crystal; space group; system; theory; remark; result
Y₂AgGa; #123; -; MACE-MPA-0 (machine-learned potential); without LO-TO splitting; ω_max(Γ) 142 1/cm
HfZrRh2As2; R3m; on the lattice of HfZrRh2Sb2; GW (G0W0@r2SCAN); -; theoretical bandgap energy 0.50 eV